[HSE06 on r2SCAN geometries] amorphous Ga-Zn oxide (Ga:Zn = 1:1), O atom (bonded to 1 Ga and 2 Zn; 3.56 Å from the defect) (the higher in coupling of 2 such) at an O vacancy holding one H (charge +1; as H on metal; the missing O was bonded to 2 Ga and 1 Zn; nearest metals Ga at 1.8 Å, Zn at 2.0 Å, Ga at 2.8 Å, Ga at 3.5 Å and Ga at 3.6 Å) (remark: such values missed their lab check; a learned potential made the glass): quadrupole coupling C_Q of ¹⁷O = 5.14 MHz
[r2SCAN ΔSCF on r2SCAN+rVV10 geometries] (OH + H)/Si(100)-(2×1) (one pair per dimer, all OH on one side of the row), surface Si atom (bonded to O and 2 Si, and to Cl of the adsorbate; 1.5 Å below the adsorbate-free surface's top heavy atom) beside reacted GeCl4 (split into Cl3Ge (on Si) and Cl (on Si)), surface concentration Γ = 0.85 nm⁻² (remark: its lab check passed, but had no case like this; the surface is metastable, as it has a lower form; includes a rearrangement of the slab; other products may be lower): core-level Si 2p3/2 binding energy (from the vacuum level of the adsorbate-free surface, calibrated to one measured line) = 105.30 eV, core-level Si 2p3/2 binding-energy shift (relative to the substrate's own line) = 1.73 eV, initial-state part of the Si 2p3/2 shift (relative to the substrate's own line) = 1.11 eV, final-state (screening) part of the Si 2p3/2 shift (relative to the substrate's own line) = 0.62 eV
[r2SCAN+rVV10] SiMe3(NMe2) adsorbed on InP(100)-(2×2), ending in P dimers with one H each, coverage 0.72 per nm², intact: shortest nonbonded distance from adsorbate N to surface H = 2.04 Å
[r2SCAN+rVV10] a-SiO₂ (4.1 OH/nm²), etch step (*O)SiF3 + HF(g) + iPrOH(g) → *OH + CH3(CH(CH3)(OH))(g) + SiF4(g) (HF breaking the last Si-O back bond, with iPrOH as the proton's relay; once the site has reacted with 2 HF), surface Si with pre-reaction bonds to F of 1.56, 1.57 and 1.57 Å and to O of 1.60 Å, of which the 1.60 Å one breaks, lateral cell area 1.45 nm² (remark: this method missed its lab check on barriers; one patch of a glass that a learned potential made; one site of one small amorphous model; the products lie above the transition state; the saddle covers only part of the step; the surface is metastable, as it has a lower form): activation barrier (from the adsorbed state) = 0.30 eV, transition-state energy (relative to the separated reactants) = -1.13 eV, overall barrier (largest rise from any state to a later one, desorption included) = 1.23 eV